With HSE, we obtain for Li2TlN (Fm-3m) a calculated band gap Eg of 0.00 eV.
With r2SCAN+U+rVV10, we obtain for CoTeO4 (I4_1md, no. 109) a largest atomic magnetic moment of 2.57 Bohr magnetons, a magnetisation μ0M of 0.00 T, an abs(P(EF)) of 0.0 % and a FM stabilisation energy against the most favourable competing order of -13 meV per magnetic atom.
With a test of r2SCAN+rVV10's magnetic order (no splitting calculated), we obtain for belloite (Cu(OH)Cl) a HSE06-calculated average altermagnetic (AM) splitting of opposite-spin bands of 0.000 eV.
Calculations on Li5BC2 (C2/m, no. 12) with r²SCAN yield a mean atomic volume of 11.1 Å^3/atom.
Experimentally, CuCN (phase not stated) has a formation enthalpy of 96.2 kJ/mol (298 K). With HSE, we obtain for CuCN (copper(I) cyanide) (R3m, no. 160) a formation energy per atom of 0.32 eV atom⁻¹.
With r²SCAN, we obtain for Gd3Nb2N6 (I4/mmm) a largest atomic magnetic moment of 6.92 Bohr magnetons, a magnetisation μ0M of 0.00 T, an abs(P(EF)) of 0.0 % and a FM stabilisation energy against the most favourable competing order of -2 meV per magnetic atom.
Calculations on SrThO3 (R3c) with r²SCAN yield a formation energy per atom of -3.62 eV atom⁻¹.
With r²SCAN, we obtain for PrLuO3 (Cmcm, no. 63) a formation energy per atom of -3.67 eV atom⁻¹.